SrScAgSeTe2(010) surface (No. 63), 14.1-Å-thick slab / vdW-DF3-opt2 (remark: doubtful: it includes the strain energy of another functional's geometry) / surface energy: 0.73 J/m2
RuB(10-10) surface (No. 194), 9.8-Å-thick slab / SG4 (remark: doubtful: it includes the strain energy of another functional's geometry) / surface energy: 2.50 J/m2
MgScPd4Sn2 (R-3m), (11-20) surface, 9.1 Å film / PET-OMat-S (machine-learned potential) / surface energy: 0.90 J/m2
Y2TeS(11-20) surface (No. 194), 10.0-Å-thick slab / PBEsol / surface energy: 1.08 J/m2
ZrRh8Sb2 (Immm), (001) surface, 18.2 Å film / PET-OMAD-S (machine-learned potential) / surface energy: 1.84 J/m2
RbNaS (P4/nmm), (100) surface, 11.6 Å film / PET-OMAD-S (machine-learned potential) / surface energy: 0.39 J/m2
MgZnSe2(010) surface (No. 33), 8.2-Å-thick slab / PET-OMat-S (machine-learned potential) / surface energy: 0.32 J/m2
WNi3 (P63/mmc), (10-10) surface, 8.7 Å film / LDA (remark: doubtful: it includes the strain energy of another functional's geometry) / surface energy: 2.52 J/m2
NbPt6Ni2(001) surface (No. 12), 11.5-Å-thick slab / MACE-MPA-0 (machine-learned potential) / surface energy: 1.74 J/m2
Sc2HfIn (P4/mmm), (110) surface, 4.6 Å film / LDA (remark: doubtful: it includes the strain energy of another functional's geometry) / surface energy: 1.42 J/m2
TaCu2Al(110) surface (No. 99), 4.0-Å-thick slab / HISS (remark: doubtful: it includes the strain energy of another functional's geometry) / surface energy: 1.93 J/m2
Sc5Ru4Au(110) surface (No. 123), 6.8-Å-thick slab / r²SCAN / surface energy: 1.99 J/m2